PBEsol on HSE06 geometries run on monoclinic HfO2, Nb-for-Hf substitution complexed with a F-for-O substitution, charge +1, spin 1/2, on the O site with 3 Hf at a mean 2.08 Å, about C1 symmetry, nucleus: Nb with 6 O at 1.99 to 2.21 Å and 1 F at 2.22 Å, part of the defect and with the most spin (remark: transition-metal guests' couplings missed their lab check; the orbital term is left out, and may be large) finished: axial part (A∥ − A_iso)/2 of the niobium-93 hyperfine tensor = -101 MHz